DFT results

We ran r²SCAN+D4 on rhombohedral Bi₂Se₂S (R-3m) and found that its net magnetic moment is 0.00 μB/atom.

When rhombohedral Mg₆CdHf(BO₃)₆ (R-3) is calculated with HSE06, the calculated least direct gap is 5.61 eV.

We ran r²SCAN+rVV10 on trigonal Sc₃Ni₂Ir (P-3m1) and found that its density is 7.76 g/cm³, its energy above competing phases is 3 meV/atom, its cohesive energy is 5.70 eV/atom and its states at Fermi level is 0.57 per eV per atom.

When a (10-11)-oriented rhombohedral Cs₄MgF₆ surface (R-3c) is calculated with r²SCAN+rVV10, the surface energy is 0.42 J/m2.

We ran r²SCAN on hexagonal V₆₄ZnSi₃₁C₃₂ (P-6m2) and found that its net magnetic moment is 0.00 μB/atom.

We ran G0W0@r²SCAN (with r²SCAN's spin-orbit coupling added) on LiBiS2 (R-3m) and found that its calculated least direct gap by G0W0 with spin-orbit coupling is 1.43 eV and its calculated excess of the least direct gap over the band gap by G0W0 with spin-orbit coupling is 0.00 eV.

We ran the study of doping limits (r²SCAN+rVV10, against HSE06's band edges) on rhombohedral Ca₃SnSe₄ (R-3m) and found that its p-type doping limit above the valence-band top is -0.44 eV and its n-type doping limit below the conduction-band bottom is 1.06 eV.

We ran r²SCAN+rVV10 on a (21-31)-oriented rhombohedral K₄SrI₆ surface (R-3c) (remark: perhaps lowered by a distortion) and found that its surface energy is 0.22 J/m2.

When the (110) surface of Hf4Cd2N (Fd-3m) is calculated with r²SCAN+rVV10, the work function is 3.71 eV.

We ran r²SCAN on the (110) surface of Fe2NiGa (F-43m) and found that its surface energy is 1.96 J/m2.

We ran HSE06 on rhombohedral Sb₃AsTe₃ (R3m) and found that its calculated band gap is 0.05 eV.

When trigonal SrBi₂O₆ (P-31m) is calculated with r²SCAN, the formation energy is -1.49 eV/atom.

When Zr2Be2Zn (P4/mbm) is calculated with r²SCAN, the volume is 15.4 Å³/atom.

When triclinic V₂Si₂O₇ (P-1) is calculated with r²SCAN+U, the bulk modulus is 175 GPa.

We ran r²SCAN on a dilute Ca solute in HfTi2N4 (Cmcm) and found that its heat of solution of Ca is -0.31 eV, its heat of solution of Ca at saturation is 2.73 eV and its change of volume by one atom of Ca is 4.5 Å³.

We ran r²SCAN on 2H-BaCoO3 (P63/mmc) and found that its density is 6.22 g/cm³, its energy above competing phases is -61 meV/atom, its cohesive energy is 5.11 eV/atom and its states at Fermi level is 0.50 per eV per atom. In the lab, it shows a density of 6.1 g/cm³ (BaNiO3 type).

When D019 Ti₃Ga (P6₃/mmc) is calculated with r²SCAN, the largest atomic moment is 0.26 μB, the magnetisation is 0.00 T and the size of the spin polarisation at Fermi level is 0.00 %.

When monoclinic CaMg₁₂Zn₂₃O₃₆ (Cm) is calculated with r²SCANh, the calculated band gap is 2.97 eV.

When tetragonal CuInSiTe₄ (I-4) is calculated with r²SCAN+rVV10, the calculated band gap is 1.27 eV.

When triclinic Y₈Al₇SbO₂₄ (P-1) is calculated with r²SCAN0, the formation energy is -3.47 eV/atom.

We ran r²SCAN+U on CuCr2O4 (I41/amd) and found that its calculated least direct gap is 0.68 eV.

When orthorhombic BaCa₂Al₂Si₂ (Immm) is calculated with r²SCAN, the bulk modulus is 49 GPa.

When the (112) surface of Zr5Al3 (I4/mcm) is calculated with r²SCAN, the surface energy is 1.87 J/m2.

When BiCuMo2O8 (C2/m) is calculated with r²SCAN+rVV10, the volume is 12.8 Å³/atom.

When a (310)-oriented cubic Nb₃Ir surface (Pm-3n) is calculated with r²SCAN+rVV10, the work function is 4.16 eV.

We ran r²SCAN on a (110)-oriented tetragonal Lu₂IrIn surface (P4/mmm) and found that its work function is 3.76 eV.

When KMgP (P4/nmm) is calculated with r²SCAN, the shear modulus is 22 GPa and the Young's modulus is 54 GPa.

When orthorhombic HfTi₂Ge (Cmcm) is calculated with r²SCAN+rVV10, the volume is 17.5 Å³/atom.

When a (100)-oriented cubic Sr₆GeO₈ surface (Fm-3m) is calculated with r²SCAN (remark: with the H2O and NH3 split), the adsorption energy of H2O on a metal or metalloid ion less that of NH3 is -1.11 eV.

When Mg2Al2Ti5O15 (C2/m) is calculated with r²SCAN, the formation energy is -3.21 eV/atom.

We ran r²SCAN on triclinic Pt₇Sn₈TcS₈ (P1) and found that its net magnetic moment is 0.00 μB/atom.

We ran r²SCAN+rVV10 on the (100) surface of Cu2SnTe2S (Cmc21) and found that its semilocal electron affinity is 4.43 eV and its semilocal ionisation energy is 4.58 eV.